First-principles data

## rock salt MgO, defect pair of magnesium-site sodium and a vacant oxygen site (NaMg–VO), charge 0, spin 1/2, about C4v symmetry, nucleus: Mg with 5 O at 2.02 to 2.10 Å, 3.13 Å from the atom with the most spin, mean of 4 alike
PBEsol on HSE06 geometries results
²⁵Mg quadrupolar coupling constant C_Q: 5.97 MHz
Voronoi atomic spin population ρ: 0.119 electrons